DFT results

Formula	Space group	Method	Energy relative to the composition-weighted average of Cu2HgGeS4 and Cu2HgGeTe4 in their Pmn21 forms [meV per atom]
triclinic ordered Cu2HgGeTe3.5S0.5	P1	GGA-PBEsol	10.77